First-principles data

Measurements on CdS (phase not stated) at ambient pressure find an electron mass of 0.21 m_e (averaged effective mass). DFT-r2SCAN gives CdS [R3m] (at 3 GPa) a mean electron effective mass of 0.16 electron masses.
r2SCAN+rVV10 gives Ga2GeTe4 [R-3m, no. 166] a density of 6.319 g/cm³, a mean distance to the nearest neighbour of 2.785 Å, a lattice constant a of 4.051 Å, a lattice constant c of 40.08 Å and a mean distance from the Ga site to its 6 nearest neighbours of 2.878 Å.
DFT-r2SCAN predicts that LaTa2Ge2 [I4/mmm] (-1.5% biaxial strain in the (100) plane) has a volume of 20.5 Å³ per atom.
DFT-r2SCAN gives Al2LiAgO4 [P-6m2] a formation energy of -2.51 eV per atom.
DFT-HSE06 predicts that HfSeH2 [R3m] has a formation energy of -0.86 eV per atom.
rev-vdW-DF2 gives Re2S4Te2V [P3m1, no. 156] a volume of 20.9 Å³ per atom.
DFT-r2SCAN gives the Hf-Zr-Pt-Au compound Hf2Zr2Pt3Au [P1, no. 1] a density of 14.34 g/cm³, a mean distance to the nearest neighbour of 2.725 Å, a lattice constant a of 7.064 Å, a lattice constant b of 7.064 Å and a lattice constant c of 7.074 Å.
mBEEF predicts that ZrWNbC3 [P3m1] has a density of states within about 0.2 eV of the Fermi level of 0.338 states/eV per atom.
DFT-r2SCAN predicts that SrCu3InS4 (strontium copper indium sulfide) [Ama2, no. 40] has a volume of 20.2 Å³ per atom.
HISS predicts that CSe2 [P4_2/mnm, no. 136] (at 3 GPa) (remark: doubtful) has a hole mass (harmonic mean over directions) of 0.522 m_e.
DFT-PBEsol gives CdCrO6SnSr [F-43m, no. 216] a volume of 11.9 Å³ per atom.
DFT-PBEsol predicts that Ti3Ru5 [P4/mmm] has a formation energy of -0.35 eV per atom.
mBJ predicts that AlHfTaO6 (aluminum hafnium tantalum oxide) [P4_2nm, no. 102] (on the lattice of AlGeTaO6) has a mean electron effective mass of 1.42 electron masses.
OFR2 predicts that Ta3NbN5 [Cm] has a theoretical band gap of 0.00 eV.
r2SCAN+rVV10 predicts that C16Co2F24S8 [P-1] has a lattice constant a of 7.859 Å, a lattice constant b of 9.497 Å, a lattice constant c of 9.835 Å, a density of 2.469 g/cm³ and a mean distance to the nearest neighbour of 1.434 Å.
DFT-HSE06 gives ordered CoSe0.5S0.5 [P-3m1, no. 164] (remark: doubtful: it includes the strain energy of another functional's geometry) a formation energy of -0.13 eV per atom.